DFT results

r²SCAN gives orthorhombic molybdenum palladium germanide MoPd₂Ge₃ (010) (Pmc2₁) (9.3 Å slab) a work function Φ of 4.27 eV.
vdW-DF2 gives a (001)-oriented surface of monoclinic RuIr₃Co intermetallic (C2/m) (10.1 Å slab) a work function Φ of 5.19 eV.
r²SCAN+D3(BJ)-ATM predicts that tetragonal yttrium iridium platinum silicide YIrPtSi₂ (100) (P4/nmm) (10.2 Å slab) has a work function Φ of 4.44 eV.
As measured, Cu3Ge (ε1, orthorhombic, Pmmn) has a work function of 4.47 eV (film, epitaxial on c-plane sapphire, average, calibrated against HOPG, KPFM). vdW-DF2 gives a (0001)-oriented surface of hexagonal copper germanide (Cu₃Ge) (P6₃/mmc) (12.5 Å slab) a work function Φ of 4.92 eV.
BEEF-vdW gives a (001)-oriented surface of orthorhombic LaAuZn₂ intermetallic (Cmcm) (6.8 Å slab) a work function Φ of 4.03 eV.
mBEEF predicts that a (112̄0)-oriented surface of rhombohedral SrIrCuZn intermetallic (R3m) (6.4 Å slab) has a work function Φ of 3.62 eV.
HSE06 predicts that the (110) surface of Mn4FePtNi4 (P4mm) (8.2 Å film) has a work function Φ of 4.15 eV.
r²SCAN+SOC gives a (101̄0)-oriented surface of hexagonal LaIr intermetallic (P6₃/mmc) (3.8 Å slab) a work function Φ of 2.11 eV.
r²SCAN predicts that a (100)-oriented surface of monoclinic Nb₃Al₈ intermetallic (C2/m) (4.6 Å slab) has a work function Φ of 4.01 eV.
vdW-DF3-opt2 predicts that a (100)-oriented surface of tetragonal Ti₂PtNi₂ intermetallic (P4/mbm) (13.4 Å slab) has a work function Φ of 4.20 eV.
HSE06 gives a (100)-oriented surface of tetragonal WRu₃ intermetallic (I4/mmm) (7.6 Å slab) a work function Φ of 4.59 eV.
r²SCAN+SOC gives a (100)-oriented surface of tetragonal MgHfZn intermetallic (P4/nmm) (4.8 Å slab) a work function Φ of 3.49 eV.
rev-vdW-DF2 gives a free-standing 2D crystal of trigonal tin sesquiselenide (Sn₂Se₃) (P3̄m1) (thickness 1 layer) a work function Φ of 5.17 eV.
r²SCAN gives the (10-10) surface of Ti2Co3Ge (P63/mmc) (4.2 Å film) a work function Φ of 4.17 eV.
r²SCAN gives the (100) surface of LaTi2Ga4 (I4/mmm) (10.3 Å film) a work function Φ of 4.34 eV.
In experiments on Sn (hexagonal), the work function is 4.38 eV (photoelectric effect). PBEsol gives bct tin (001) (I4/mmm) (16.9 Å slab) a work function Φ of 4.09 eV.